Calculated properties

hybrid DFT (HSE06) run on La₈CoMn₇O₂₄ (Pm3̄m) finished: calculated band gap = 0.00 eV